First-principles data

DFT (PBE) predicts that InGa5N6 (Cm) (-1% biaxial strain in the (001) plane) has a lattice parameter along the a axis of 12.00 angstrom, a b-axis lattice constant of 3.240 angstrom, a c-axis length of 7.851 angstrom, a volumetric mass density of 6.167 g/cm³, a mean nearest-neighbor separation of 1.972 angstrom and a shortest center-to-vertex distance in the N coordination polyhedron of 1.933 angstrom. DFT (PBEsol) gives trigonal MoTi2CN2 (P3m1) a lattice parameter along the a axis of 2.998 angstrom, a c-axis length of 7.433 angstrom, a volumetric mass density of 6.648 g/cm³ and a mean nearest-neighbor separation of 2.102 angstrom. DFT (PBEsol) predicts that monoclinic ZnCdS2 (Pm) has a lattice parameter along the a axis of 6.859 angstrom, a b-axis lattice constant of 3.940 angstrom, a c-axis length of 13.17 angstrom, a volumetric mass density of 4.582 g/cm³, a mean nearest-neighbor separation of 2.380 angstrom and a conventional unit-cell parameter β of 99.91 degrees. DFT (PBE) gives Hf2TiRuN4 (Pmmm) (at 4 GPa) a lattice parameter along the a axis of 3.149 angstrom, a b-axis lattice constant of 4.423 angstrom, a c-axis length of 6.140 angstrom, a volumetric mass density of 10.91 g/cm³, a mean nearest-neighbor separation of 2.177 angstrom and a shortest center-to-vertex distance in the Hf coordination polyhedron of 2.176 angstrom. DFT (PBEsol) predicts that orthorhombic GeSiO4 (C2221) has a lattice parameter along the a axis of 7.060 angstrom, a b-axis lattice constant of 7.065 angstrom, a c-axis length of 7.000 angstrom, a volumetric mass density of 3.133 g/cm³, a mean nearest-neighbor separation of 1.649 angstrom and a shortest center-to-vertex distance in the Ge coordination polyhedron of 1.743 angstrom. PBE+D3(BJ) predicts that tetragonal iron(II) sulfide (P4/nmm) (biaxial ε∥ = +0.8%, (001) plane) has a lattice parameter along the a axis of 3.607 angstrom, a c-axis length of 4.814 angstrom, a volumetric mass density of 4.660 g/cm³, a mean nearest-neighbor separation of 2.171 angstrom, a shortest center-to-vertex distance in the S coordination polyhedron of 2.171 angstrom and a longest S–X distance (X = first-shell neighbor) of 2.171 angstrom. In experiments on unstrained FeS (mackinawite, P4/nmm), a = 3.675, c = 5.03 Å and the density is 4.3 g/cm³ (natural mineral, minor Ni, calculated from X-ray cell). DFT (PBE) predicts that cubic lanthanum ferrite (Pm-3m) (at 2 GPa) has a lattice parameter along the a axis of 3.851 angstrom, a volumetric mass density of 7.057 g/cm³, a mean nearest-neighbor separation of 2.085 angstrom, a shortest center-to-vertex distance in the Fe coordination polyhedron of 1.926 angstrom, a longest Fe–X distance (X = first-shell neighbor) of 1.926 angstrom and a relative change in volume ΔV/V0 of -1.370 %. In the lab, LaFeO3 (orthorhombic perovskite, Pbnm setting, Pnma) at ambient pressure shows a density of 6.656 g/cm³ (X-ray density). DFT (PBEsol) predicts that tetragonal In2PAs (I-42d) has a lattice parameter along the a axis of 5.977 angstrom, a c-axis length of 11.94 angstrom, a volumetric mass density of 5.223 g/cm³ and a mean nearest-neighbor separation of 2.569 angstrom. rev-vdW-DF2 gives trigonal ScGe2SbTe5 (P3m1) (+3.6% axial strain in the [11-20] direction) a lattice parameter along the a axis of 4.227 angstrom, a c-axis length of 16.87 angstrom, a volumetric mass density of 5.918 g/cm³, a mean nearest-neighbor separation of 2.913 angstrom, a shortest center-to-vertex distance in the Te coordination polyhedron of 2.882 angstrom and a longest Te–X distance (X = first-shell neighbor) of 3.280 angstrom. DFT (PBE) gives orthorhombic TiWO4 (Cmmm) a lattice parameter along the a axis of 6.685 angstrom, a b-axis lattice constant of 6.925 angstrom, a c-axis length of 2.875 angstrom, a volumetric mass density of 7.378 g/cm³, a mean nearest-neighbor separation of 1.992 angstrom and a shortest center-to-vertex distance in the Ti coordination polyhedron of 1.985 angstrom. r2SCAN meta-GGA predicts that monoclinic dicopper tin trisulfide (Cm) (-1% axial strain in the [100] direction) has a lattice parameter along the a axis of 6.597 angstrom, a b-axis lattice constant of 11.61 angstrom, a c-axis length of 6.636 angstrom, a volumetric mass density of 4.728 g/cm³, a mean nearest-neighbor separation of 2.302 angstrom and a shortest center-to-vertex distance in the S coordination polyhedron of 2.242 angstrom. In experiments on unstrained Cu2SnS3 (cubic, F-43m), the density is 4.69 g/cm³ (X-ray density from lattice parameters). DFT (PBE) gives an atomically thin sheet of PtSnS2Se2 a lattice parameter along the a axis of 3.714 angstrom, a b-axis lattice constant of 6.411 angstrom, a mean nearest-neighbor separation of 2.492 angstrom, a z_max − z_min of the atomic positions of 3.125 angstrom, a shortest center-to-vertex distance in the Sn coordination polyhedron of 2.591 angstrom and a longest Sn–X distance (X = first-shell neighbor) of 2.706 angstrom.